Computed values

## Hf5Cr [Cmmm, orthorhombic], on the lattice of Ti5Cr
EV93 results
calculated band gap: 0.00 eV

## PdAu2 [Fmmm, orthorhombic]
r²SCAN results
calculated band gap: 0.00 eV

## ramsdellite TiO2 [Pnma, orthorhombic], -2.4% uniaxial strain along [001]
GFN1-xTB (tight binding) results
energy relative to the unstrained cell: 1.985 meV/atom
uniaxial stress, positive in tension: -2.709 GPa

## Ti4CdC2As [P-6m2, hexagonal], on the lattice of Hf4CdC2As
GGA-PBEsol results
density of states within about 0.2 eV of the Fermi level: 0.826 states/eV per atom

## WMnAs [P4/nmm, tetragonal]
GGA-PBEsol results
remark: not the ground state
magnetic moment: 0.91 μB per atom

## φ-AgIn2 [I4/mcm, tetragonal], +1% uniaxial strain along [110]
HSE06 results
remark: doubtful: the k-mesh, or the interpolation on it, may be too coarse
energy relative to the unstrained cell: -0.027 meV/atom
uniaxial stress, positive in tension: -0.186 GPa

## CoRhAl4 [Cmmm, orthorhombic]
PET-OMat-S (machine-learned potential) results
remark: without LO-TO splitting
highest zone-center phonon: 422 cm⁻¹

## Co2Ni2GeSi [P4/mmm, tetragonal]
MACE-MPA-0 (machine-learned potential) results
remark: without LO-TO splitting
highest zone-center phonon: 363 cm⁻¹